Calculated properties

Calculations on thermal ALD of Ru on Ru(0001) from Ru(hfac)2(CO)2, then NH3, then H2 (doses: 10 Pa for 2 s then 100 Pa for 10 s then 100 Pa for 10 s, with 5 s purges, hfac: hexafluoroacetylacetonate) with a mean-field microkinetic model on r2SCAN+rVV10//rev-vdW-DF2 (worse than guessing on published processes) (remark: this model missed its lab check; the model has no sink for the precursor's carbon, so any that stays limits growth; self-limited growth) yield a net number of Ru atoms deposited per unit area per cycle at 300 °C of 1.1 atoms/nm² and a net number of Ru atoms deposited per unit area per cycle at 400 °C of 0.83 atoms/nm².
Calculations on the Zr(Al)–H(i) complex in sapphire (alumina) (charge -1, spin 1/2, about C1 symmetry, nucleus: Zr with 1 H at 1.77 Å and 6 O at 2.07 to 2.22 Å, part of the defect and with the most spin) with DD-PBE0 on HSE06 geometries (remark: hardly checked against measurements for such a metal; the orbital term is left out, and may be large; the isotropic part lacks core polarization) yield a b(⁹¹Zr) (axial hf coupling, A∥ = a + 2b) of 25.0 MHz.
With RPBE on rescaled PBEsol geometries, we obtain for the [11-2]-oriented open step edge on the (111) face of platinum in #225 (non-reconstructed (132) vicinal slab, 1 ML step height, 5.5 Å terrace width) (remark: such dipoles came out smaller than the few measured ones) a step dipole per period along the edge (positive values lower the work function) of 0.185 D.
With rev-vdW-DF2, we obtain for an ordered monolayer of the phosphonic acid C12H11O3P (R-PO(OH)2 → RPO3H* + H*, R = biphenyl-4-yl, H* on a surface anion) on bare TiO2(110) in the rutile structure (grafting density 3.49 molecules/nm², 2 per simulation cell) (remark: this kind of calculation missed its lab check; sensitive to the slab's thickness; protons moved, so the layer isn't quite the equation's product) a SAM thickness (uncoated surface's top atom to molecules' top atom, H atoms excluded) of 8.8 Å.
With harmonic transition-state theory on r2SCAN+rVV10//rev-vdW-DF2, we obtain for the reaction AlH3(N(CH3)3)* → AlH2(N(CH3)3)* + H* on Rh(111) precovered with 1.3 hfac per nm² (1.57 nm² cell, hfac: hexafluoroacetylacetonate) (remark: the same calculation in rev-vdW-DF2 missed its lab check on clean surfaces' barriers; it may split as it lands; the slab's lower magnetic state isn't used; may be too fast, as any rise to the separated fragments isn't counted) a base-10 logarithm of the forward reaction rate constant in s⁻¹ at 200 °C of 12.7, a base-10 logarithm of the forward reaction rate constant in s⁻¹ at 300 °C of 12.8 and a base-10 logarithm of the forward reaction rate constant in s⁻¹ at 400 °C of 12.8.
Calculations on cobalt-vacancy-assisted migration of cobalt-site platinum in alpha-cobalt (path: the lowest for long-range travel) with PBEsol (remark: a rival form or path lies close; the same calculation in RPBE missed its lab check) yield an activation volume for migration (positive when the barrier increases with pressure) of 0.5 Å3, a biaxial strain sensitivity of the activation energy for migration, (001) plane, tension positive of -76 meV/%, a minimum strain derivative of the migration barrier over orientations, uniaxial stress along [100] (tensile strain positive) of -46 meV/% and a largest (most positive) strain coefficient of the migration energy among orientations, under uniaxial tension along [100] of 25 meV/%.
With harmonic transition-state theory on rev-vdW-DF2, we obtain for the reaction Ir(cyclo[CCHCHCHCH])(CH2CHCHCH2)* → Ir(CH2CHCHCH2)* + cyclo[CCHCHCHCH]* on Ir(211) (remark: this method missed its lab check on barriers; an adsorbate's ring lies on the surface, and has nearly left its metal) a base-10 logarithm of the forward reaction rate constant in s⁻¹ at 200 °C of -1.8, a base-10 logarithm of the forward reaction rate constant in s⁻¹ at 300 °C of 0.9 and a base-10 logarithm of the forward reaction rate constant in s⁻¹ at 400 °C of 2.8.
With rev-vdW-DF2//r2SCAN+rVV10, we obtain for the reaction O-H* + MoO2Cl2 → O-MoO2Cl* + HCl (first ligand exchange) on hydroxylated monoclinic HfO2(-111), with 2.3 terminal OH, 2.3 bridging OH and 2.3 H2O per nm² (1.31 nm² cell) (remark: not checked against measurements; other bonds change too) a ΔE from infinitely separated reactants to infinitely separated products of -1.11 eV, a reaction energy from isolated reactants to adsorbed products (before desorption) of -1.58 eV and an energy cost of releasing the product molecule from the surface into the gas phase of 0.47 eV.